normal Si-Si bond in the near-interface region of SiO₂ on (001)-oriented Si (model 3), 1.6 Å into the Si from interface 1, total charge +1, reaction: Si-H-Si → Si-Si + H on a nearby anion; HISS + transition-state theory with a kT/h prefactor (remark: one path at one site in one model; the products have a lower arrangement; not checked against measurements); log10(k_rev/s⁻¹) with zero-point energy correction at 125 °C: 1.0; log10(k_rev/s⁻¹) with zero-point energy correction at 400 °C: 6.1